DFT results

compound & space group & method & result \\
\hline
strontium metaphosphate & P21/c, monoclinic & r2SCAN meta-GGA & high-frequency dielectric constant 2.48 \\
copper scandium oxide (CuScO3) & P63/mmc, hexagonal & r2SCAN+rVV10 & maximum local moment m_max 0.15 Bohr magnetons; saturation magnetisation μ_0M_s 0.06 T; absolute spin polarisation at the Fermi level 77 %; energy gain of the FM state over the most stable alternative spin configuration 2 meV per magnetic atom \\
rubidium thallium tantalum selenide (RbTl2TaSe4) & I-42m, tetragonal & HSE06 hybrid DFT & calculated direct band gap 3.00 eV \\
ordered Sr0.5Ca0.5O & R-3m, rhombohedral & r2SCAN meta-GGA & total magnetic moment per atom 0.00 μ_B/atom \\